Calculated properties

compound, case, functional, remark, result
amorphous InGaZnO4 (cooled at 3 K/ps), "In atom (with a share of the trapped electrons; neighbours O at 2.18, 2.24, 2.40, 2.44 and 2.44 Å; nearest metal Ga at 2.64 Å; 4.46 Å from the defect) at interstitial H (charge -1; as a hydroxyl; nearest metals Ga at 2.4 Å, Zn at 2.6 Å, Ga at 2.6 Å, In at 2.7 Å and In at 2.9 Å)", LAK on r2SCAN geometries, "such values missed their lab check, which had only other elements; a learned potential made the glass; metals trap two of the electrons, and in HSE06 such forms are almost never as stable as charge +1; includes a lasting rearrangement of the glass", ¹¹⁵In quadrupolar coupling constant C_Q -399 MHz; η (EFG) 0.17
geminal-silanol-terminated α-quartz SiO2(0001) (9.7 OH nm⁻²), "etch step (*O)2SiF2 + PF3(g) → (*O)SiF3 + *OPF2 (PF3 breaking the Si-O back bond), lateral cell size: 1.44 nm²", r2SCAN+rVV10, charges from the smooth valence density, total QTAIM charge of the gas-derived atoms at the transition state -0.15 e; Bader charge summed over all atoms from the incoming gas in the adsorbed-product configuration -0.09 e